crystal  space group  case  method  result
GdIr4B4  P42/n  -  PBEsol, at 300 K with vibrations  volume at 300 K with vibrations by PBEsol 12.70 Å³ per atom
PdSeF  P42/mmc  -  r2SCAN+rVV10  highest plasma frequency 7.94 eV; ratio of the highest to the middle plasma frequency 4.8
Zr2CCl2  #164  -  GGA-PBEsol  phonon-limited resistivity at 300 K along the best direction 36.15 μΩ cm; ratio of the highest to the lowest resistivity by direction 340.03; phonon-limited resistivity at 77 K by Ziman's formula 5.46 μΩ cm; rise of the phonon-limited resistivity with temperature at 300 K 0.41 % per K; Drude lifetime of the electrons at 300 K 10.6 fs; plasma energy in PBEsol 2.92 eV
Ra2ZnTeO6  #225  -  r2SCAN meta-GGA  net moment 0.00 μB per atom
ReP3  Pnma  -  r2SCAN meta-GGA  energy of formation -0.41 eV per atom
Cs2SrP6  #175  start: r²SCAN  G0W0@r2SCAN  least direct gap by G0W0 from r2SCAN 1.77 eV; excess of the least direct gap over the band gap by G0W0 from r2SCAN 0.00 eV
Mg2AlSi3  P4/mmm  wavelength: 310, thickness: 10  r2SCAN, for the best-conducting or the mean polarisation  energy of the lowest plasmon for the best-conducting or the mean polarisation 16.55 eV
ZnVO2(PO4)  #1  -  TASK  theoretical excess of the least direct gap over the band gap in TASK 0.09 eV